HSEsol run on monoclinic BaAg7Zn5 (Cm) finished: N(E) within ~0.4 eV of EF = 0.321 states/eV per atom
MACE-MPA-0 (machine-learned potential) run on tetragonal TaNbRh6 (P4/mmm) finished: energy relative to the composition-weighted average of TaRh3 and NbRh3 in their Pm-3m forms = -2.308 meV atom⁻¹
DFT-LDA run on Hf6CoP2 (P31m) finished: N(E) within ~0.4 eV of EF = 0.728 states/eV per atom
PET-OMat-S+D3(BJ) (machine-learned potential) run on monoclinic Cu4CoSn2S7 (C2) (remark: not the ground state) finished: E_form = -0.40 eV per atom